First-principles data

We ran vdW-DF-cx on NbCrF6 [#123] (cell parameters taken from NbMoF6) and found that its mean density of states in a window of roughly ±0.2 eV centred on EF is 0.782 states/eV per atom, its spin polarization ratio near the Fermi energy is 38.30 % and its highest spin moment of any atom is 3.553 μB.

We ran r²SCAN on Ba2SrS3 [#164] and found that its bulk modulus K is 47 GPa.